Simulation summary

OH-terminated amorphous Al2O3 (7.2 OH nm⁻²), reaction [C4H4N]* + MoO2Cl2 → Cl* + [C4H4N]MoO2Cl at a full inhibitor layer of pyrrole (bound by pyrrole + OH* → C4H4N* + H2O; 2.7 per nm²), 1.11 nm² periodic slab model; r2SCAN+rVV10 (remark: one patch of a glass that a learned potential made; the slab has a lower form); d(Mo–N) of the reacting pair at the TS 2.50 angstrom; d(Cl–Al) of the reacting pair at the TS 2.42 angstrom; d(Mo–Cl) of the reacting pair at the TS 2.90 angstrom; d(N–Al) of the reacting pair at the TS 1.95 angstrom
OH-terminated amorphous SiO2 (4.1 OH nm⁻²), reaction [C2H2N3]* + MoCl5 → Cl* + [C2H2N3]MoCl4 at a full inhibitor layer of 1,2,4-triazole (bound by triazole + OH* → C2H2N3* + H2O; 3.4 per nm²), 1.45 nm² periodic slab model; r2SCAN+rVV10 (remark: one patch of a glass that a learned potential made; the slab has a lower form); d(Mo–N) of the reacting pair at the TS 3.09 angstrom; d(Cl–Si) of the reacting pair at the TS 2.09 angstrom; d(Mo–Cl) of the reacting pair at the TS 2.81 angstrom; d(N–Si) of the reacting pair at the TS 2.65 angstrom
a-Si3N4 surface bearing 4.3 NH2 groups and 4.3 NH groups per nm², reaction N-H* + MoO2Cl2 → N-MoO2Cl* + HCl at a full inhibitor layer of hexafluoroacetylacetone (enol) (bound by Hhfac + NH2* → C5HO2F6* + NH3; 1.7 per nm²), 1.16 nm² periodic slab model; r2SCAN+rVV10 (remark: one patch of a glass that a learned potential made; the slab has a lower form); d(Mo–N) of the reacting pair at the TS 2.02 angstrom; d(N–H) of the reacting pair at the TS 1.55 angstrom; d(Mo–Cl) of the reacting pair at the TS 3.11 angstrom; d(H–Cl) of the reacting pair at the TS 1.41 angstrom
bare tungsten(110), reaction Mo(NMe2)4 → Mo(NMe2)3* + NMe2* (Mo(NMe2)4 = tetrakis(dimethylamido)molybdenum) at a full inhibitor layer of butanethiol (bound by BuSH → C4H9* + S* + ½ H2; 2.7 per nm²), less one molecule per cell,, 1.48 nm² periodic slab model; r2SCAN+rVV10 (remark: the inhibitors move aside, over an unknown barrier); d(Mo–N) of the reacting pair at the TS 2.94 angstrom; d(Mo–W) of the reacting pair at the TS 2.65 angstrom; d(N–W) of the reacting pair at the TS 2.13 angstrom